Calculated properties

half-Heusler LiZnP by r²SCAN => formation energy -0.66 eV per atom
HfZrCu (I4mm) by r²SCAN => formation energy -0.14 eV per atom
In3SnSe4 (Pm-3m) by r²SCAN => formation energy -0.51 eV per atom
TlTbTe2 (R-3m) by r2SCAN+rVV10 => formation energy -1.25 eV per atom